We ran ωB97M-V/SMD//B3LYP-D4 on the aqueous cleavage of the Si-Cl bond of Si(SiH3)3-Cl (a cluster model of silicon after a halogen's etch) by HF (3 further explicit waters, etchant at 1 mol/L, associative path) (remark: this method missed its lab check) and found that its ΔG‡(TS1) vs. separated reactants (Si–F formation + H transfer, 25 °C) is 26.6 kJ mol⁻¹, its ΔG(INT) vs. separated reactants (adduct, 25 °C) is 10.1 kJ mol⁻¹ and its Gibbs free energy of the product complex relative to the separated reactants at 25 °C is -3.6 kJ mol⁻¹.

We ran rev-vdW-DF2 on Al(CH3CH(CH2)CH3)3Cl adsorbed on Al-terminated Ni2Al3(10-11) and found that its minimum adsorbate–surface Cl–Al distance is 2.34 Å, its r_max(Al–C), adsorbate-internal bonds is 2.06 Å, its longest intra-adsorbate C-C bond length is 1.54 Å and its Al-Cl bond length of the adsorbed species is 2.49 Å.

When the etch step (*N)SiF3 + CHF3(g) → *N(CHF2) + SiF4(g) (CHF3 breaking the last Si-N back bond; once the site has reacted with 2 HF) on NH2/NH-terminated β-Si3N4(0001) (6.0 NH2/nm², 6.0 NH/nm²) (1.50 nm² slab model) is calculated with HSE06-D3(BJ)//r2SCAN+rVV10 with a CCSD(T) cluster correction (remark: r2SCAN+rVV10 missed its lab check on barriers), the energy barrier from the adsorbed reactants to the transition state is 3.75 eV, the TS energy relative to isolated reactants is 3.43 eV, the reverse barrier from the adsorbed products is 4.18 eV and the ΔE_overall (maximum of later-state minus earlier-state energy, incl. desorption) is 3.75 eV.

When an O atom (bonded to 1 In, 1 Ga and 1 Zn; 3.29 Å from the defect) at an O vacancy (charge 0; the missing O was bonded to 1 In, 1 Ga and 1 Zn; nearest metals Ga at 1.6 Å, Zn at 1.6 Å, In at 1.9 Å, Ga at 3.5 Å and Ga at 3.6 Å) in a-InGaZnO4 (cooling rate 3 K/ps) is calculated with r²SCAN (remark: such values missed their lab check; a learned potential made the glass), the ¹⁷O C_Q is 5.02 MHz and the η (EFG) is 0.89.

When a short-circuited TiN(111)/Hf0.5Zr0.5O2(001)/TiN(111) capacitor with a polar Pca2_1 film and Ti-terminated electrodes (film: 8 cation layers of ordered alloy, electrodes: rock-salt TiN strained to film, model: abrupt and single-domain, P reference: cubic fluorite, top interface: 1/2 H added per outermost cation, P direction: away from top) is calculated with LDA on r2SCAN+rVV10 geometries (remark: not checked against measurements; the film became distorted at an interface; the reference film became distorted at an interface; includes any change in the interface's reconstruction), the interface hydrogenation energy with respect to the stoichiometric interface and H2 at 0 K, with no corrections applied is -0.88 eV per H added.

We ran r²SCAN on the Mn_Ru + N_i defect complex in elemental ruthenium (P63/mmc, #194) (96-atom host supercell, defects separated by 1.78 Å, no host atom adjacent to both, 3 ruthenium atoms next to the nitrogen) and found that its relaxation volume difference ΔΩ_rel (pair minus sum of isolated defects) is 0.5 Å^3, its maximum displacement d_max of the host atoms is 0.27 Å, its Bader charge on Mn is 0.79 e, its shortest manganese-ruthenium distance is 2.53 Å, its Mn off-site displacement is 0.24 Å and its Bader charge on N is -1.03 e.

We ran r2SCAN on HSE06 geometries on the Y(Zr)-W(Hf) complex in hafnium zirconate (Pc, #7) (polar orthorhombic phase, Hf and Zr in alternate (001) planes, charge -1, spin 1, about C1 symmetry, nucleus: Hf with 7 O at 2.03 to 2.26 Å, 3.48 Å from the atom with the most spin) (remark: hardly checked against measurements for such a metal; the isotropic part lacks core polarization) and found that its ¹⁷⁷Hf Fermi contact hyperfine interaction is 5.69 MHz and its ¹⁷⁷Hf anisotropic hyperfine parameter b (A∥ = a + 2b) is 0.25 MHz.

We ran rev-vdW-DF2 on an ordered monolayer of the thiol C18H38S (R-SH → RS* + H*, R = octadecyl, H* on a surface anion) on bare tetragonal SrTiO3(001), TiO2-ended (4.95 molecules/nm², 3 per cell) (remark: this kind of calculation missed its lab check; such tilts were far too large; protons moved, so the layer isn't quite the equation's product) and found that its tail tilt ⟨θ⟩ from the surface normal is 31 °.

When the Zr(Hf)-La(Hf) complex in monoclinic hafnium(IV) oxide (overall spin moment 1 μB when the defect charge is 0, 0 μB when it is -1) is calculated with r²SCAN (remark: such barriers missed their lab check, and real ones can be far lower), the classical barrier to electron trapping by the defect in charge state 0, from configuration-coordinate curves is 1.38 eV.

When the HF-assisted H2O2 oxidation of the Si-Si bond of the Si model cluster SiH(SiH3)(OH)-SiH3 in aqueous solution (3 more H2O in the explicit shell, preassociated etchant at 1 mol/L, alternative to the lowest route, oxidation via several elementary steps) is calculated with LC-ωPBE-D3(BJ)/SMD//B3LYP-D4 (remark: this method missed its lab check), the largest free energy barrier at 25 °C measured from the reactants or any preceding minimum is 128.8 kJ mol⁻¹.

We ran HSE06 on r2SCAN geometries on an O atom (bonded to 3 In and 1 Zn; 3.39 Å from the defect) at an O vacancy holding one H (charge -1; as H on metal; the missing O was bonded to 1 In, 1 Ga and 2 Zn; nearest metals Ga at 1.5 Å, Zn at 1.9 Å, In at 2.0 Å, Zn at 2.7 Å and Zn at 2.8 Å) in amorphous phase of In-Ga-Zn-O with 5:1:6 cation stoichiometry (remark: such values missed their lab check; a learned potential made the glass; it may ionize in a larger cell; metals trap two of the electrons, and in HSE06 such forms are almost never as stable as charge +1) and found that its ¹⁷O C_Q is 2.55 MHz.

When the F(i)-Mo(In) complex in bixbyite diindium trioxide (Ia-3, #206) (charge +1, spin 1/2, on the In site with 6 O at a mean 2.19 Å, about C1 symmetry, nucleus: In with 6 O at 2.17 to 2.31 Å, 3.75 Å from the atom with the most spin) is calculated with HSE06, the e²Qq/h of ¹¹⁵In is 181 MHz, the quadrupole asymmetry parameter is 0.44, the Voronoi spin population of the atom is 0.004 electrons, the net s-electron spin within the atom's projector augmented-wave sphere is 0.002 electrons, the p contribution to the site's PAW-sphere spin magnetisation is 0.002 electrons and the d contribution to the site's PAW-sphere spin magnetisation is 0.001 electrons.

When an O atom (neighbours Ga at 1.87 Å (which has 4 O), Zn at 2.02 Å (4 O), Ga at 2.15 Å (5 O), Zn at 2.20 Å (4 O)) in amorphous In-Ga-Zn oxide (In:Ga:Zn = 1:4:1) (defect-free, quenched sample 4, 1 eV broadening, energy scale calibrated to ZnO's measured peak) is calculated with r2SCAN with a full core hole (remark: such values missed their lab check; a learned potential made the glass), the E_onset (O K-edge, σ = 0.25 Mb) is 532.20 eV, the absorption-weighted mean photon energy ⟨E⟩ at the O K edge from 528 to 548 eV is 538.47 eV, the O K-edge NEXAFS peak position (1st of 3) is 534.3 eV, the absorption peak position E_peak at the O K edge (peak 2 of 3) is 539.7 eV and the O K-edge absorption peak energy (3rd of 3 peaks) is 544.6 eV.

We ran rev-vdW-DF2 on the elementary step HCOOH* → HCO* + OH* on Mo(110) at an O precoverage of 10.7 nm⁻² (lateral cell area: 1.12 nm²) (remark: this method missed its lab check on clean surfaces' barriers; the layer has a lower arrangement that the search missed; the barrier may be far too high, as the path may not begin at the reactant's lowest pose; counts from the reactant's rearranged layer; the top may be too high, as its layer is in a higher form than the reactant's) and found that its change in apparent activation energy relative to the clean surface, both measured from the gas phase is 0.78 eV.

When a C atom (bonded to 3 H and C; one of 2 alike) of intact adsorbed iPrOH on AlN(10-10) (clean surface) (adsorbed at a surface density of 1.08 × 10¹⁴ per cm²) is calculated with HSE06 ΔSCF on r2SCAN+rVV10 geometries (remark: not checked against measurements; at best metastable, as a reacted form is lower), the C 1s chemical shift with respect to C bonded to 3 H and C in isopropyl alcohol vapor, averaged over 2 atoms is -0.06 eV.

We ran r2SCAN+rVV10//rev-vdW-DF2 on dissociation of adsorbed AlI3 into AlI2* and I* on the Al/Sc-terminated (111) surface of Al3Sc at a Cp precoverage of 3.0 nm⁻² (lateral cell area: 2.03 nm²) (remark: the same calculation in rev-vdW-DF2 missed its lab check on clean surfaces' barriers; an adsorbed state may be short-lived; may include a further rebuilding of the surface) and found that its energy barrier for the surface reaction from the adsorbed initial state is 0.57 eV.

We ran r2SCAN+rVV10 on ferroelectric orthorhombic HfO2 (space group Pca21) with 3.12% of the anion sites occupied by N and 3.12% by H (unstressed Hf32O60N2H2 supercell, single-domain, long axis labelled 1, positive 3 along the polarization relative to the fluorite parent phase) (remark: not checked against measurements) and found that its piezoelectric tensor component d33 is -1.3 pm/V, its piezoelectric tensor component d31 is -2.4 pm/V, its piezoelectric tensor component d32 is -2.0 pm/V, its piezoelectric tensor component d15 is -2.4 pm/V, its piezoelectric tensor component d24 is 6.0 pm/V and its substrate-clamped piezoelectric response d33,f along c is -2.60 pm/V.

We ran r2SCAN on HSE06 geometries on the V(O)-Al(Si) complex in zircon-type hafnium(IV) silicate (charge 0, spin 1/2, about Cs symmetry, nucleus: O with 1 Si at 1.65 Å and 2 Hf at 2.15 to 2.24 Å, 3.85 Å from the atom with the most spin) (remark: the sign means little, as η is near 1) and found that its quadrupolar coupling constant χ of oxygen-17 is 3.31 MHz.

We ran r²SCAN on a Zn atom (bonded to 4 O at 1.88 to 2.14 Å) in a-Ga-Zn-O (cation ratio Ga:Zn = 2:1) (non-defective cell, melt-quench realization 4) (remark: such values missed their lab check; a learned potential made the glass) and found that its ⁶⁷Zn NMR quadrupolar coupling parameter C_Q is 29.8 MHz and its η (EFG) is 0.85.

When diamond (space group Fd-3m) doped with 1.56 at.% substitutional bismuth on carbon sites (2.8×10²¹ atoms/cm³) (periodic dopants in charge state q = 0, undoped lattice parameters from r2SCAN, w/o SOC) is calculated with TASK on r2SCAN geometries (remark: not checked against measurements; its carriers are neither clearly free nor bound), the dopant-induced shift of the lowest CBM sublevel is -0.257 eV, the spectral weight of the lowest level of the split conduction band edge is 40 %, the shift of the second-lowest split CBM level upon doping is -0.172 eV and the spectral weight (split conduction band edge, 2nd-lowest level) is 45 %.

When a rutile cell of 16 TiO2 formula units in which 1 Dy and 1 Ta occupy Ti sites (energetically most favorable arrangement found, stress-free monoclinic cell (Cm), referred to ideal rutile axes with a ≤ b) is calculated with GGA-PBEsol (remark: not checked against measurements; the rutile cell can't hold a distortion that may lower it), the cell parameter a is 4.630 Å, the unit cell parameter b is 4.630 Å, the unit-cell edge length c is 2.989 Å, the formula unit volume Vfu is 32.04 Å^3 and the max(abs(α − 90°), abs(β − 90°), abs(γ − 90°)) is 0.5 °.

When the perovskite compound BaTiO3 (coherently strained (001) film, biaxial ε∥ = 0%, R3m symmetry, referred to pseudocubic axes with b ≥ a) is calculated with LDA (remark: the same calculation in r2SCAN+rVV10 missed its lab check; the cell is polar, so this may be a frozen ferroelectric's response; r2SCAN+rVV10 missed a lab check of how strain shifts anatase's soft mode), the soft-mode fraction of the ionic dielectric constant along a is 0.76 and the fractional soft-mode contribution to ε_ion along b is 0.76.

When the In(Sn)-In(Sn) complex in tetragonal rutile tin(IV) oxide (charge -1, spin 1/2, about Cs symmetry, nucleus: Sn with 6 O at 2.05 to 2.08 Å, 4.76 Å from the atom with the most spin, mean of 2 alike) is calculated with PBEsol on HSE06 geometries (remark: the isotropic part lacks core polarization), the a_iso(¹¹⁹Sn) is 24.4 MHz and the anisotropic ¹¹⁹Sn hyperfine coupling constant b (A∥ = a + 2b) is -0.34 MHz.

We ran ωB97M-V/SMD//B3LYP-D4 on the splitting of the silicon model compound SiH(SiH3)2-SiH3 at the Si-Si bond by the F⁻ anion in water (no added explicit waters, c(etchant) = 1 mol dm⁻³, via an associative pathway) (remark: this method missed its lab check; rough, as its top isn't a saddle; with so few waters the barrier may be far off) and found that its largest free energy barrier at 25 °C measured from the reactants or any preceding minimum is 63.0 kJ mol⁻¹, its log10 of the pseudo-first-order Eyring rate constant per bond in s⁻¹ at 25 °C and 1 mol/L etchant is 1.8 and its log_10 of the second-order transition-state theory rate constant per bond in M⁻¹ s⁻¹ (25 °C, dilute limit) is 6.1.

When dicobalt hexacarbonyl tert-butylacetylene adsorbed on bare Si(100), with buckled dimers (p(2×2)) (coverage 0.42 per nm², intact) is calculated with r2SCAN+rVV10 (remark: this method missed its lab check; partly dissociated, with a bond stretched by over 18%), the adsorption energy, defined as E(adsorbate/surface) − E(surface) − E(free adsorbate) is -3.50 eV.

We ran r2SCAN on HSE06 geometries on the Ge(Si)-B(C) complex in 4H-carborundum (4H polytype, charge +1, spin 1, on the hexagonal site of Si and the quasi-cubic site of C, about C1 symmetry, nucleus: Si with 3 C at 1.87 to 1.88 Å and 1 B at 2.00 Å, 2.0 Å from the atom with the most spin) (remark: the ground state is unsure; the isotropic part lacks core polarization) and found that its isotropic hyperfine constant a(²⁹Si) is 1.26 MHz and its silicon-29 dipolar hyperfine coupling constant (A∥ − A_iso)/2 is -6.60 MHz.

When CH2CC adsorbed on Al/Cu-terminated η2-CuAl(001) (axes b < c < a) is calculated with rev-vdW-DF2 (remark: this method missed its lab check), the E_f (vs. CH4(g), H2(g)) is 4.14 eV.

When the N(i)-In(Ga) complex in hexagonal gallium mononitride (N↑ − N↓ equivalent to 2 μB at q = +1 and 1 μB at q = 0, higher-lying local minimum at q = 0) is calculated with HSE06 (remark: the pair isn't bound at some charges; such values missed their lab check), the E_rel (q = +1, from the q = 0 geometry) is 1.11 eV, the Huang–Rhys factor in charge state +1, starting from the geometry of charge state 0 is 36, the effective phonon energy ħΩ in charge state +1, along the +1/0 configuration coordinate is 28 meV, the E_rel (q = 0, from the q = +1 geometry) is 0.87 eV, the Huang–Rhys factor in charge state 0, starting from the geometry of charge state +1 is 22 and the effective phonon energy ħΩ in charge state 0, along the +1/0 configuration coordinate is 35 meV.

When Si on Ge's site in Ge4SeS3 (P-1) (an ordered alloy, on the 2i site with 3 S neighbours at a mean 2.44 Å, in the growth that favours it most, with chemical potentials relative to the elements of -1.06 eV for Si and 0 eV for Ge) is calculated with r2SCAN+rVV10 with HSE06 band edges (remark: not checked against measurements), the formation energy E_f of the defect with charge +2 for a Fermi level at the top of the valence band is 1.40 eV, the formation energy E_f of the defect with charge +1 for a Fermi level at the top of the valence band is 1.47 eV, the formation energy E_f of the defect with charge 0 for a Fermi level at the top of the valence band is 1.41 eV and the formation energy ΔEf with the Fermi level at the center of the bandgap is 1.41 eV.

When an ordered alloy with Be on 1 of 8 In sites in InP (F-43m) (neutral In7BeP8 cell of symmetry F-43m, in shear on (111) along [11-2], other stresses relaxed) is calculated with r²SCAN, the normal strain εn across the shear plane at γ = 21% is -0.6 %, the normal strain εn across the shear plane at γ = 24.5% is -0.8 %, the normal strain εn across the shear plane at γ = 28% is -1.0 %, the normal strain εn across the shear plane at γ = 31.5% is -1.3 %, the normal strain εn across the shear plane at γ = 35% is -1.6 % and the normal strain εn across the shear plane at γ = 38.5% is -1.8 %.

We ran ωB97M-V//r2SCAN+rVV10 on the etch step (*O)3Si(OH) + HF(g) + H2O(g) → (*O)3SiF + H2O(g) + H2O(g) (HF replacing OH, with H2O as the proton's relay) on SiO2(101) (α-cristobalite) with a surface hydroxyl density of 4.9 nm⁻² in the form of single silanols (A = 1.63 nm² per surface cell) (remark: r2SCAN+rVV10 missed its lab check on barriers; a lower path may exist) and found that its intrinsic activation energy (relative to the adsorbed reactant) is 1.05 eV, its transition state energy with respect to the separated reactants is -0.20 eV, its reverse barrier from the adsorbed products is 1.18 eV and its max_(i<j) (Ej − Ei) along the reaction path, including desorption is 1.16 eV.

We ran GGA-PBEsol on the band of the C-H stretch of CH bonded to two C and Ru (5 modes per cell) at the reacting site after the step RuCp2 → Ru(C5H5)* + C5H5* on bare Cu(111) (0.9 nm² cell) (remark: not checked against measurements; the product may have lower forms) and found that its infrared intensity I⊥ (per cell, field perpendicular to the surface plane) is 1.6 km/mol.